Calculated properties

According to DFT (PBEsol), L21 Au2TiIn has a ρ of 13.09 g/cm³ and a density of states at the Fermi level of 0.51 per eV per atom.